Q: What does r2SCAN with HSE06 band edges give for the As$_{Ti}$ defect in cubic TiSrO$_3$ (optimal growth conditions for doping, As at 0 eV and Ti at -5.67 eV on a chemical-potential scale where the pure elements are 0) (remark: not checked against measurements)?
A: The formation energy at the VBM for charge state +1 is -1.71 eV and the defect formation enthalpy with the Fermi energy at midgap is -0.04 eV.

Q: What does r2SCAN with HSE06 band edges give for vanadium replacing Al in wurtzite AlN (space group P6$_3$mc) (optimal growth conditions for doping, V at -0.57 eV and Al at -1.12 eV on a chemical-potential scale where the pure elements are 0) (remark: not checked against measurements)?
A: The formation energy at the VBM for charge state +2 is -2.84 eV, the formation energy at the VBM for charge state +1 is -1.08 eV, the formation energy at the VBM for charge state 0 is 1.53 eV, the formation energy at the VBM for charge state -1 is 6.32 eV, the formation energy at the VBM for charge state -2 is 12.09 eV and the defect formation enthalpy with the Fermi energy at midgap is 1.53 eV.

Q: What does r2SCAN+rVV10 with HSE06 band edges give for the As$_{Te}$ defect in 2H-MoTe$_2$ (space group P6$_3$/mmc) (optimal growth conditions for doping, As at -0.19 eV and Te at -0.2 eV on a chemical-potential scale where the pure elements are 0) (remark: not checked against measurements)?
A: The formation energy at the VBM for charge state 0 is 1.04 eV, the formation energy at the VBM for charge state -1 is 1.18 eV and the defect formation enthalpy with the Fermi energy at midgap is 0.58 eV.

Q: What does r2SCAN with HSE06 band edges give for Ge on Cd's site in zinc-blende CdS (space group F-43m) (in the growth that favours it most, with chemical potentials relative to the elements of 0 eV for Ge and -0.99 eV for Cd) (remark: not checked against measurements)?
A: The formation energy at the VBM for charge state +2 is -1.84 eV and the formation energy at the VBM for charge state 0 is 1.04 eV.

Task: estimate the HSE06 result for the P$_{i}$ defect in zincblende SiC (each chemical potential set to the energy per atom of the pure element) (remark: a lower state may be missing; the guest may have taken a host atom's site; not checked against measurements).
Answer: formation energy at the VBM for charge state +3 4.83 eV

Task: estimate the r2SCAN with HSE06 band edges result for interstitial As in InAl7N8 (space group Cm) (an ordered alloy, with chemical potentials relative to the elements of -0.78 eV for As) (remark: a lower state may be missing; the guest may have taken a host atom's site; an unsure finite-size correction; not checked against measurements).
Answer: formation energy at the VBM for charge state +5 0.23 eV

Task: estimate the r2SCAN with HSE06 band edges result for the C$_{i}$ defect in ferroelectric orthorhombic ZrO$_2$ (under the most favourable growth conditions for the dopant, Δμ_C = 0 eV relative to the elemental phase) (remark: a lower state may be missing; not checked against measurements).
Answer: formation energy at the VBM for charge state -2 12.85 eV and defect formation enthalpy with the Fermi energy at midgap 4.91 eV

Task: estimate the r2SCAN+rVV10 with HSE06 band edges result for the Si$_{i}$ defect in 2H-WSe$_2$ (space group P6$_3$/mmc) (under the most favourable growth conditions for the dopant, Δμ_Si = -0.22 eV relative to the elemental phase) (remark: a lower state may be missing; not checked against measurements).
Answer: formation energy at the VBM for charge state +2 2.85 eV, formation energy at the VBM for charge state +1 3.67 eV, formation energy at the VBM for charge state 0 4.37 eV, formation energy at the VBM for charge state -1 5.15 eV, formation energy at the VBM for charge state -2 6.02 eV and defect formation enthalpy with the Fermi energy at midgap 4.35 eV

Q: What does r2SCAN with HSE06 band edges give for the Cr$_{i}$ defect in monoclinic Ga$_2$O$_3$ (under the most favourable growth conditions for the dopant, Δμ_Cr = -1.09 eV relative to the elemental phase) (remark: a lower state may be missing; not checked against measurements)?
A: The formation energy at the VBM for charge state +2 is -1.97 eV, the formation energy at the VBM for charge state +1 is 1.55 eV and the formation energy at the VBM for charge state 0 is 5.32 eV.

Q: What does r2SCAN with HSE06 band edges give for Sn on C's site in B4C (space group Cm) (on the 2a site with 6 B neighbours at a mean 1.74 Å, in the growth that favours it most, with chemical potentials relative to the elements of 0 eV for Sn and -0.55 eV for C) (remark: not converged with the cell's size; not checked against measurements)?
A: The formation energy at the VBM for charge state 0 is 5.68 eV, the formation energy at the VBM for charge state -1 is 9.54 eV, the formation energy at the VBM for charge state -2 is 12.87 eV and the defect formation enthalpy with the Fermi energy at midgap is 5.68 eV.

Task: estimate the r2SCAN with HSE06 band edges result for the In$_{Sc}$ defect in Al$_7$ScN$_8$ (space group Cm) (atomically ordered alloy, growth limit most favourable to defect formation, indium and scandium chemical potentials of 0 and -3.33 eV, respectively, measured from the elements) (remark: the host itself is unstable; the chemical potentials are unsure; not checked against measurements).
Answer: formation energy at the VBM for charge state 0 0.23 eV, formation energy at the VBM for charge state -1 6.14 eV, formation energy at the VBM for charge state -2 11.62 eV and defect formation enthalpy with the Fermi energy at midgap 0.23 eV

Q: What does r2SCAN with HSE06 band edges give for the N$_{i}$ defect in c-In$_2$O$_3$ (under the most favourable growth conditions for the dopant, Δμ_N = -1.03 eV relative to the elemental phase) (remark: a lower state may be missing; not checked against measurements)?
A: The formation energy at the VBM for charge state +2 is 1.51 eV, the formation energy at the VBM for charge state +1 is 3.32 eV, the formation energy at the VBM for charge state 0 is 5.53 eV, the formation energy at the VBM for charge state -1 is 8.53 eV and the defect formation enthalpy with the Fermi energy at midgap is 4.12 eV.

Task: estimate the r2SCAN with HSE06 band edges result for the Cl$_{i}$ defect in zincblende GaP (under the most favourable growth conditions for the dopant, Δμ_Cl = -1.4 eV relative to the elemental phase) (remark: a lower state may be missing; not checked against measurements).
Answer: formation energy at the VBM for charge state +1 2.70 eV, formation energy at the VBM for charge state -1 5.93 eV and defect formation enthalpy with the Fermi energy at midgap 3.83 eV

Task: estimate the r2SCAN with HSE06 band edges result for the Ta$_{Hf}$ defect in hafnon (HfSiO$_4$) (optimal growth conditions for doping, Ta at -0.56 eV and Hf at -3.44 eV on a chemical-potential scale where the pure elements are 0) (remark: not checked against measurements).
Answer: formation energy at the VBM for charge state +1 -3.79 eV, formation energy at the VBM for charge state 0 1.03 eV, formation energy at the VBM for charge state -1 7.35 eV and defect formation enthalpy with the Fermi energy at midgap -0.16 eV

Task: estimate the r2SCAN with HSE06 band edges result for the Si$_{N}$ defect in wurtzite GaN (space group P6$_3$mc) (optimal growth conditions for doping, Si at -1.24 eV and N at -1.3 eV on a chemical-potential scale where the pure elements are 0) (remark: an unsure finite-size correction; not checked against measurements).
Answer: formation energy at the VBM for charge state +5 2.04 eV and formation energy at the VBM for charge state +4 2.72 eV

Q: What does r2SCAN with HSE06 band edges give for the B$_{Al}$ defect in YAG (Al$_5$Y$_3$O$_{12}$) (at the 24d position, 4 × O at ⟨d⟩ = 1.77 Å, dopant-favourable limit of the growth conditions (Δμ_B = -5.15 eV, Δμ_Al = -6.62 eV, zero = pure element)) (remark: not checked against measurements)?
A: The formation energy at the VBM for charge state +2 is -0.53 eV, the formation energy at the VBM for charge state 0 is 0.99 eV, the formation energy at the VBM for charge state -2 is 14.47 eV and the defect formation enthalpy with the Fermi energy at midgap is 0.99 eV.

Q: What does r2SCAN+rVV10 with HSE06 band edges give for the Na$_{Ge}$ defect in alpha-GeSe (optimal growth conditions for doping, Na at -2.1 eV and Ge at 0 eV on a chemical-potential scale where the pure elements are 0) (remark: not checked against measurements)?
A: The formation energy at the VBM for charge state -1 is 1.01 eV and the defect formation enthalpy with the Fermi energy at midgap is 0.33 eV.

Q: What does r2SCAN with HSE06 band edges give for the Gd$_{Li}$ defect in LiNbO3-type TaLiO$_3$ (optimal growth conditions for doping, Gd at -3.32 eV and Li at -1.27 eV on a chemical-potential scale where the pure elements are 0) (remark: the guest's 4f shell is frozen; not checked against measurements)?
A: The formation energy at the VBM for charge state +2 is -7.31 eV and the defect formation enthalpy with the Fermi energy at midgap is -1.88 eV.

Task: estimate the r2SCAN+rVV10 with HSE06 band edges result for the Au$_{i}$ defect in molybdenite (MoS$_2$) (space group P6$_3$/mmc) (under the most favourable growth conditions for the dopant, Δμ_Au = 0 eV relative to the elemental phase) (remark: a lower state may be missing; not checked against measurements).
Answer: formation energy at the VBM for charge state +1 1.85 eV, formation energy at the VBM for charge state 0 3.08 eV and defect formation enthalpy with the Fermi energy at midgap 2.59 eV

Task: estimate the r2SCAN with HSE06 band edges result for Mg on Hf's site in HfO2 (space group Pca21) (in the growth that favours it most, with chemical potentials relative to the elements of -4.85 eV for Mg and -9.15 eV for Hf) (remark: the defect may not keep this charge in a larger cell; not checked against measurements).
Answer: formation energy at the VBM for charge state +2 3.28 eV

Q: What does HSE06 give for the Ru$_{Ga}$ defect in zincblende GaSb (each chemical potential set to the energy per atom of the pure element) (remark: an unsure finite-size correction; not converged with the cell's size; a hybrid suits this metal reservoir poorly; not checked against measurements)?
A: The formation energy at the VBM for charge state -1 is 2.65 eV.

Q: What does r2SCAN+rVV10 with HSE06 band edges give for the Ta$_{i}$ defect in AlIn$_3$As$_4$ (space group P$\bar{4}$3m) (ordered alloy, at the chemical-potential limit that minimizes the defect formation energy, μ_Ta = -0.6 eV referenced to the element) (remark: a lower state may be missing; not checked against measurements)?
A: The formation energy at the VBM for charge state +3 is 2.58 eV, the formation energy at the VBM for charge state +2 is 3.16 eV, the formation energy at the VBM for charge state +1 is 3.87 eV and the defect formation enthalpy with the Fermi energy at midgap is 4.14 eV.

Task: estimate the r2SCAN with HSE06 band edges result for the H$_{i}$ defect in ZrHfO$_4$ (space group P$\bar{1}$) (ordered alloy, at the chemical-potential limit that minimizes the defect formation energy, μ_H = -0.71 eV referenced to the element) (remark: a lower state may be missing; not checked against measurements).
Answer: formation energy at the VBM for charge state +1 -1.90 eV, formation energy at the VBM for charge state -1 5.90 eV and defect formation enthalpy with the Fermi energy at midgap 0.79 eV

Q: What does r2SCAN with HSE06 band edges give for Mg on Ge's site in GeSi3 (space group P-4m2) (an ordered alloy, in the growth that favours it most, with chemical potentials relative to the elements of -0.53 eV for Mg and 0 eV for Ge) (remark: not checked against measurements)?
A: The formation energy at the VBM for charge state 0 is 3.38 eV, the formation energy at the VBM for charge state -1 is 3.63 eV, the formation energy at the VBM for charge state -2 is 4.39 eV and the defect formation enthalpy with the Fermi energy at midgap is 3.17 eV.